First-principles data

With DFT-PBEsol, we obtain for a (110)-oriented surface of fluorite-type LuH2 (thickness t = 8.8 Å) a density of states within about 0.2 eV of the Fermi level of 0.226 states/eV per atom.
With DFT-PBE, we obtain for a thin (110)-oriented layer of BeOs2Si (~8 Å thick, indexed on the ordered crystal's axes, outermost Be replaced by Ge) a density of states within about 0.2 eV of the Fermi level of 0.554 states/eV per atom.
With optB88-vdW, we obtain for a (001)-oriented surface of rock-salt MnO [Fm-3m] (thickness t = 10.8 Å) (remark: not the ground state) a density of states within about 0.2 eV of the Fermi level of 0.368 states/eV per atom, a spin polarisation near the Fermi level of 34.07 % and a largest spin moment on one atom of 4.561 μB.
With DFT-PBEsol, we obtain for CrPtTe2 [P-3m1] a density of states within about 0.2 eV of the Fermi level of 0.649 states/eV per atom, a mean Fermi velocity of 4.890 10⁵ m/s, a spin polarisation near the Fermi level of 5.22 % and a largest spin moment on one atom of 3.052 μB.
Calculations on a (11-20)-oriented surface of AuCd [P-6m2] (thickness t = 7.6 Å) with DFT-PBEsol yield a density of states within about 0.2 eV of the Fermi level of 0.449 states/eV per atom.
Calculations on a 2D form of TiZrTe4 [P2/m] (2 layers thick) with rev-vdW-DF2 (remark: doubtful: the k-mesh, or the interpolation on it, may be too coarse) yield a density of states within about 0.2 eV of the Fermi level of 0.327 states/eV per atom.
Calculations on TaPbS2 [P63/mmc] with DFT-PBE (remark: doubtful) yield a density of states within about 0.2 eV of the Fermi level of 0.336 states/eV per atom.
With DFT-PBEsol, we obtain for a thin (100)-oriented layer of LaFeSi (~8 Å thick, indexed on the ordered crystal's axes, outermost La replaced by Y) a density of states within about 0.2 eV of the Fermi level of 0.832 states/eV per atom, a spin polarisation near the Fermi level of -31.40 % and a largest spin moment on one atom of 1.418 μB.